First-principles data

PBEsol on rescaled r²SCAN geometries run on nickel silicide (NiSi) (space group Pnma), nitrogen trapped by the silicon vacancy (remark: not checked against measurements) finished: common logarithm of the vacancy content per matrix atom that puts half of the N in N–vacancy complexes at 100 °C = -11.3, common logarithm of the vacancy content per matrix atom that puts half of the N in N–vacancy complexes at 400 °C = -6.5, common logarithm of the vacancy content per matrix atom that puts half of the N in N–vacancy complexes at 800 °C = -4.3
harmonic transition-state theory on r²SCAN+rVV10//rev-vdW-DF2 run on the reaction CHNH2* → CNH2* + H* on Mo/N-terminated β-Mo2N(001) (remark: the same calculation in rev-vdW-DF2 missed its lab check on barriers) finished: log10 of the rate constant of the forward reaction in s⁻¹ at 200 °C = 11.2, log10 of the rate constant of the forward reaction in s⁻¹ at 300 °C = 11.6, log10 of the rate constant of the forward reaction in s⁻¹ at 400 °C = 11.8, log10 kb (s⁻¹ per site, unit coverages) at 300 °C = 5.8